Simulation summary

Formula  System  Functional  Remark  Result
InGaZnO4 in a low-density amorphous state at 5.53 g/cm³  Zn atom (bonded to 5 O; 3.07 Å from the defect) at interstitial H (charge -1; as a hydroxyl; nearest metals Zn at 2.3 Å, Zn at 2.4 Å, Ga at 3.0 Å, In at 3.0 Å and Zn at 3.0 Å)  r2SCAN meta-GGA  not checked against measurements; a learned potential made the glass; metals trap two of the electrons, and in HSE06 such forms are almost never as stable as charge +1; includes a lasting rearrangement of the glass; without the cell's charged background, about 0.2 eV higher per unit of positive charge; with the core hole its sign may differ  Zn 1s binding energy shift in the initial-state approximation, relative to the Zn mean in the pristine film -0.21 eV; initial-state Zn 1s core-level binding energy shift relative to the same atom in the defect-free structure -0.34 eV
Si(111) with H termination away from the reaction site  reaction SiCl4(g) → SiCl3* + Cl* (dissociative adsorption) at two neighbouring top atoms (bare Si and bare Si), 1.15 nm² simulation cell  HSE06-D3(BJ)//r²SCAN+rVV10  not checked against measurements  adsorption energy before reaction, E(adsorbed) − E(separated) -0.53 eV; reaction energy relative to the separated reactants -2.89 eV
amorphous SiO2 with 4.1 OH per nm²  reaction O-[C4H12NSi]* + Hf(NMe2)4 → O-Hf(NMe2)3* + [C4H12NSi]NMe2 (Hf(NMe2)4 = tetrakis(dimethylamido)hafnium) at a full inhibitor layer of bis(dimethylamino)dimethylsilane (bound by SiMe2(NMe2)2 + H* → SiC4H12N* + C2H7N; 2.1 per nm²), less one molecule per cell,, 1.45 nm² cell, gas at 10 Pa  transition-state theory on HSE06-D3(BJ)//r²SCAN+rVV10  not checked against measurements; one patch of a glass that a learned potential made; the reference layer relaxed to a lower form; the slab has a lower form; with estimated vibrations  log10 of the rate constant from the adsorbed state in s⁻¹ at 250 °C -7.3
hydroxylated (-111) surface of monoclinic HfO2 with 2.3 terminal OH/nm² and 2.3 bridging OH/nm²  band of the skeletal bend at Hf bonded to F and six O (mixed with the skeletal bend at W bonded to five F and two O; Hf-O stretch of OH bonded to two Hf; the 3rd highest in wavenumber of 4 such; 2 modes per cell) at the reacting site after the step O-H* + WF6 → O-WF5* + HF, slab model with a cell area of 1.3 nm²  rev-vdW-DF2  not checked against measurements; the product may have lower forms; less sure, as it couples to atoms that were held  infrared intensity per cell for polarization perpendicular to the surface 36 km/mol
Au2 cluster on Ru(0001)  unreacted on the surface  DFT (PBEsol)  the same calculation in r2SCAN+rVV10 missed its lab check  energy of the heaped or upright form less the flat-lying form 1.89 eV